Simulation summary

the reaction CH3N(C)CH2* → CH3N(C)CH* + H* on Ru(0001) was studied in harmonic transition-state theory on RPBE//rev-vdW-DF2, where its log10 of the forward rate constant in s⁻¹ (200 °C) equals 7.3, its log10 of the forward rate constant in s⁻¹ (300 °C) equals 8.4, its log10 of the forward rate constant in s⁻¹ (400 °C) equals 9.2 and its log10 of the backward rate constant in s⁻¹ (300 °C, per site at unit coverages) equals 7.5.